formula & space group & system & theory & remark & result \\
\hline
H at an interstitial site in amorphous In-W oxide (In:W = 14:1 at. ratio) & - & simulation cell of 156 atoms, sample ID 3, Fermi level at the conduction band bottom, energies vs. ½H$_2$ & HSE & a learned potential made the glass; the activation energy is too high, to judge by measurements on In-Ga-Zn oxides & lowest formation energy plus long-range migration barrier (charge +1) -0.20 eV \\
gas-phase dissociative ionization e⁻ + Co(acac)(C2H4) → Co(acac) + C2H4⁺ + 2 e⁻ & - & acac: acetylacetonato & PBE0-D3(BJ)//ωB97X-D3(BJ) & not checked against measurements & thermochemical threshold energy at 0 K 11.99 eV \\
chlorinated α-Al$_2$O$_3$(0001), 5.1 Cl (terminal) and 5.1 OH (bridging) per square nanometre & - & reaction O-H* + Si2Cl6 → O-Si(SiCl3)Cl2* + HCl (first ligand exchange; SiCl3 = trichlorosilyl), slab area 1.37 nm² per cell & transition-state theory on HSE06-D3(BJ)//r2SCAN+rVV10 & r2SCAN+rVV10 missed its lab check on barriers & log10 of the rate of crossing the barrier in s⁻¹ (from the gas at 1 Torr, per free site, 100 °C) -34.6; log10 of the rate of crossing the barrier in s⁻¹ (from the gas at 1 Torr, per free site, 200 °C) -27.4; log10 of the rate of crossing the barrier in s⁻¹ (from the gas at 1 Torr, per free site, 300 °C) -22.7; log10 of the rate of crossing the barrier in s⁻¹ (from the gas at 1 Torr, per free site, 400 °C) -19.4; log10 of the rate constant of crossing the barrier in s⁻¹ (from the adsorbed state, 100 °C) -27.3; log10 of the rate constant of crossing the barrier in s⁻¹ (from the adsorbed state, 200 °C) -19.1 \\
bixbyite indium(III) oxide & Ia$\bar{3}$ & Hf-vacancy pair (Hf$_{In}$–v$_{In}$), charge -1, spin 1/2, on the In site with 6 O at a mean 2.18 Å and the In site with 6 O at a mean 2.19 Å, about C1 symmetry, nucleus: O with 4 In at 2.14 to 2.27 Å, 2.67 Å from the atom with the most spin & PBEsol on HSE06 geometries & this charge is never the stable one & isotropic ¹⁷O hyperfine coupling a -0.72 MHz; axial ¹⁷O hyperfine coupling b (A∥ = a + 2b) -10.5 MHz; quadrupole coupling eQVzz/h of ¹⁷O 1.77 MHz; net spin on the atom (in its Voronoi cell) 0.062 electrons \\